Relaxed structures from a DFT study of the gas-phase abstraction Ru(cymene)(chd) + CH3 → Ru(cyclo[CH2CHCHCHCHCH])(cymene) + CH4; chd: 1,3-cyclohexadiene, cymene: p-cymene

They can include metastable forms and fragments. Learned potentials proposed many of the starting structures.

The reactants' complex (17 C, 25 H and 1 Ru atoms, doublet), relaxed in ωB97X-D3(BJ):
43
pbc="F F F"
Ru -0.848 -0.599 0.253
C -3.453 0.742 1.997
H -4.066 1.657 2.043
H -2.987 0.594 2.982
H -4.124 -0.108 1.804
C -2.406 0.855 0.92
C -1.104 1.345 1.208
H -0.846 1.603 2.238
C -0.106 1.481 0.191
H 0.883 1.842 0.469
C -0.37 1.063 -1.131
C 0.663 1.142 -2.239
H 0.481 0.27 -2.89
C 2.103 1.05 -1.733
H 2.8 0.95 -2.58
H 2.23 0.181 -1.07
H 2.394 1.955 -1.175
C 0.441 2.415 -3.067
H -0.583 2.46 -3.469
H 1.144 2.461 -3.914
H 0.598 3.312 -2.444
C -1.67 0.529 -1.415
H -1.876 0.143 -2.416
C -2.676 0.448 -0.417
H -3.65 0.019 -0.666
C -1.149 -2.683 0.149
H -2.108 -3.107 -0.161
C -0.893 -2.301 1.502
H -1.647 -2.413 2.287
C 0.366 -1.629 1.683
H 0.511 -1.167 2.669
C 1.636 -2.191 1.058
H 2.027 -3.026 1.669
H 2.414 -1.41 1.075
C 1.355 -2.643 -0.383
H 2.031 -2.137 -1.091
H 1.543 -3.726 -0.503
C -0.088 -2.323 -0.754
H -0.319 -2.43 -1.822
C 2.829 1.355 2.284
H 1.968 0.692 2.389
H 3.448 1.293 1.386
H 3.105 2.04 3.088
